DFT results

## OH-terminated amorphous InGaZnO4 (6.9 OH nm⁻²), full inhibitor layer of butanethiol (bound by BuSH + OH* → C4H9S* + H2O), 1.16 nm² cell, 5.2 molecules per nm²
optB88-vdW//r²SCAN+rVV10 results
remark: r2SCAN+rVV10 missed its lab check on layers' densities and losses; one patch of a glass that a learned potential made; the slab has a lower form
mean ΔEr per molecule: -0.61 eV
reaction energy of putting back the most weakly held molecule: -0.28 eV

## amorphous SiO2, one N2 molecule, at one cell's bottleneck, in a ring of 9 Si and 9 O atoms, centred 2.58 Å from the nearest atom of the undisturbed glass, closest contact N to O 2.75 Å
PBE0-D3(BJ) on r²SCAN+rVV10 geometries results
remark: not checked against measurements; a learned potential made the glass
activation energy for permeation, from the gas phase to the top of the easiest path through the glass: 0.06 eV
overall diffusion barrier along the optimal minimum-energy path (MEP) through the glass, referenced to the lowest-energy site: 0.33 eV

## diamond cubic Si (Fd-3m), interstitial As, net spin 0 μB at charge +3 and 1 μB at charge +2
HISS results
remark: the same atoms are lower as another defect; it has rearranged away from the named sites; one charge is never the lowest (negative U); the carrier changes its orbital on the way; one vibration describes it poorly; such barriers missed their lab check, and real ones can be far lower
classical barrier for hole capture at charge state +2 (configuration-coordinate diagram): 0.15 eV

## AlMe2(OiPr) adsorbed on bare CoSi2(111), ending in a Si-Co-Si trilayer, coverage 0.91 per nm², intact
r²SCAN+rVV10 results
remark: not checked against measurements; counts from the monomer, though the vapour can be largely dimers; at best metastable, as a reacted form is lower in r2SCAN+rVV10
adsorption energy E_ads (negative = exothermic): -2.42 eV

## the reaction TiCl4* + AlCl3* → AlCl4* + TiCl3* on Al-terminated γ-TiAl(110)
rev-vdW-DF2 results
remark: this method puts whole depositions too far uphill
reaction energy with each species adsorbed separately: 0.73 eV

## clean Mo(110), (diisopropylamino)silane adsorbed on a full inhibitor layer of butanethiol (bound by BuSH → C4H9S* + ½ H2; 5.9 per nm²), 1.54 nm² cell
r²SCAN+rVV10 results
remark: not checked against measurements
non-dissociative adsorption energy (negative if bound): -0.42 eV

## amorphous HfO2 with 6.7 OH per nm², reaction O-[C3H7Cl2Si]* + HfCp(NMe2)3 → O-Hf(C5H5)(NMe2)2* + [C3H7Cl2Si]NMe2 (HfCp(NMe2)3 = (cyclopentadienyl)tris(dimethylamido)hafnium) at a full inhibitor layer of trichloro(propyl)silane (bound by Si(nPr)Cl3 + H* → SiC3H7Cl2* + HCl; 2.5 per nm²), 1.19 nm² cell
optB88-vdW//r²SCAN+rVV10 results
remark: not checked against measurements; from a constrained structure, not a true saddle; one patch of a glass that a learned potential made
ETS relative to the separated reactants: 2.46 eV
reaction barrier from the adsorbed state: 3.54 eV

## clean Ru(0001), Al atom (in CH3Al; bonded to C, and to 3 Ru of the surface) of reacted AlMe3 (split into CH3Al (on Ru) and 2 × CH3 (on Ru)), coverage 0.99 per nm²
r²SCAN ΔSCF on r²SCAN+rVV10 geometries results
remark: its lab check passed, but had no case like this; its calibration, in a metal, may not carry over; other products may be lower
binding energy Eb of the aluminum 2p3/2 level with respect to the Fermi energy after calibration to one experimental line: 72.16 eV

## clean α-Al2O3(0001) surface, surface Al atom (bonded to 5 O; 1.2 Å below the adsorbate-free surface's top heavy atom) beside reacted SiI4 (split into I3Si (on Al and O) and I (on Al)), coverage 0.73 per nm²
PBEsol ΔSCF on r²SCAN+rVV10 geometries results
remark: its lab check passed, but had no case like this; other products may be lower
binding energy offset of the aluminum 2p3/2 photoemission peak from the substrate's own peak: -0.15 eV